r²SCAN+rVV10 predicts that Ba$_{2}$Au$_{4}$SnSb$_{3}$ [P-4m2, No. 115] has a CIELAB lightness L* of 76, a CIELAB a* of -2, a CIE 1976 b* coordinate of 0.00 and a C* of 2.

r2SCAN gives Sc3Pd4Ge4 [Immm] a CIELAB lightness L* of 76, a CIELAB a* of 1, a CIE 1976 b* coordinate of 1 and a C* of 2.

r2SCAN predicts that ThPa2Fe [Cmcm] has a CIELAB lightness L* of 85, a CIELAB a* of 1, a CIE 1976 b* coordinate of 0.00 and a C* of 1.

r2SCAN gives MgPd3H [Pm-3m] a CIELAB lightness L* of 79, a CIELAB a* of 0.00, a CIE 1976 b* coordinate of 1 and a C* of 1.

r²SCAN+rVV10 gives La2GaSe [Cmcm] a CIELAB lightness L* of 70, a CIELAB a* of -1, a CIE 1976 b* coordinate of 5 and a C* of 5.

r2SCAN predicts that CaRhPdGa2 [I-4m2] has a CIELAB lightness L* of 82, a CIELAB a* of -1, a CIE 1976 b* coordinate of 8 and a C* of 8.

r2SCAN predicts that ZrCoPtZn [F-43m] has a CIELAB lightness L* of 76, a CIELAB a* of -3, a CIE 1976 b* coordinate of 2 and a C* of 4.

r2SCAN predicts that Mg3Ir2P2 [Cmcm] has a CIELAB lightness L* of 70, a CIELAB a* of 5, a CIE 1976 b* coordinate of 0.00 and a C* of 5.

r2SCAN gives W2CuAl5 [P4/mmm] a CIELAB lightness L* of 76, a CIELAB a* of 1, a CIE 1976 b* coordinate of -5 and a C* of 5.

r2SCAN predicts that MgRh$_{3}$In$_{3}$ [R-3m, No. 166] has a CIELAB lightness L* of 82, a CIELAB a* of -2, a CIE 1976 b* coordinate of 9 and a C* of 9.

r2SCAN gives RhPt2Al3 [P4/mmm] a CIELAB lightness L* of 72, a CIELAB a* of 7, a CIE 1976 b* coordinate of 2 and a C* of 7.

r2SCAN gives RhSnBi [F-43m, No. 216] a CIELAB lightness L* of 80, a CIELAB a* of 0.00, a CIE 1976 b* coordinate of 13 and a C* of 13.

r2SCAN predicts that YSc$_{2}$S$_{3}$ [Immm, No. 71] has a CIELAB lightness L* of 84, a CIELAB a* of -1, a CIE 1976 b* coordinate of 38 and a C* of 38.

r2SCAN predicts that CaIr$_{2}$Si$_{2}$ [P4/nmm, No. 129] has a CIELAB lightness L* of 78, a CIELAB a* of 1, a CIE 1976 b* coordinate of 5 and a C* of 5.

r2SCAN gives Sr$_{3}$Sn$_{5}$ [Cmcm, No. 63] a CIELAB lightness L* of 80, a CIELAB a* of -4, a CIE 1976 b* coordinate of 1 and a C* of 4.

r2SCAN predicts that Ba$_{2}$Ag$_{5}$GaAl$_{4}$ [Amm2, No. 38] has a CIELAB lightness L* of 80, a CIELAB a* of 0.00, a CIE 1976 b* coordinate of 0.00 and a C* of 0.00.

r²SCAN+rVV10 gives Cs$_{2}$KAg$_{2}$Br$_{7}$ [I4/mmm, No. 139] a CIELAB lightness L* of 30, a CIELAB a* of 29, a CIE 1976 b* coordinate of 26 and a C* of 39.

r2SCAN gives Ba$_{2}$PtCu$_{3}$Sb$_{4}$ [P-4m2, No. 115] a CIELAB lightness L* of 70, a CIELAB a* of -1, a CIE 1976 b* coordinate of -7 and a C* of 7.

r2SCAN predicts that Sr$_{5}$In$_{4}$ [C2/m, No. 12] has a CIELAB lightness L* of 78, a CIELAB a* of -2, a CIE 1976 b* coordinate of 8 and a C* of 8.

r2SCAN predicts that Y3Rh9Zn3Si2 [P-62m] has a CIELAB lightness L* of 78, a CIELAB a* of -1, a CIE 1976 b* coordinate of 6 and a C* of 6.

r2SCAN gives ScHf$_{3}$Ir$_{4}$ [Pmmm, No. 47] a CIELAB lightness L* of 74, a CIELAB a* of 5, a CIE 1976 b* coordinate of 3 and a C* of 6.

r2SCAN gives YZr$_{2}$Cu [P4mm, No. 99] a CIELAB lightness L* of 79, a CIELAB a* of 8, a CIE 1976 b* coordinate of 1 and a C* of 8.

r2SCAN predicts that CaMo$_{2}$Si$_{2}$C [P4/mmm, No. 123] has a CIELAB lightness L* of 79, a CIELAB a* of 1, a CIE 1976 b* coordinate of 9 and a C* of 9.

r2SCAN gives Ca3HfZr2As6 [C2/m] a CIELAB lightness L* of 70, a CIELAB a* of 5, a CIE 1976 b* coordinate of 17 and a C* of 18.